Calculated properties

SnSi₃ in Cm, no. 8
functional: r²SCAN-L
mean atomic volume: 23.3 Å³/atom

B₄PAs₂Sb in R3m, no. 160
functional: GGA-PBEsol
remark: without LO-TO splitting
highest-frequency Γ mode without LO–TO splitting: 781 cm⁻¹

GaAlB₂N₄ in Amm2, no. 38
functional: GGA-PBEsol
formation energy from the elements: -0.89 eV per atom

KAgO2 in C2/c, +1% biaxial strain in the (001) plane
functional: GGA-PBEsol
remark: without LO-TO splitting
highest-frequency Γ mode without LO–TO splitting: 590 cm⁻¹

Ca₂ZnRu₂ in C2/m, no. 12
functional: LDA
D(E) averaged from about 0.4 eV below to about 0.4 eV above E_F: 0.522 states/eV per atom

GaAlBN3 in Imm2
functional: HSE
computed E_g^dir: 4.725 eV

Mg₂SSe in R-3m, no. 166, +0.5% biaxial strain in the (0001) plane
functional: optB88-vdW
strain energy per atom: 0.450 meV atom⁻¹
average in-plane stress (tensile positive): 0.725 GPa

Cu₄Sn in I4/m, no. 87
functional: optPBE-vdW
mean atomic volume: 14.3 Å³/atom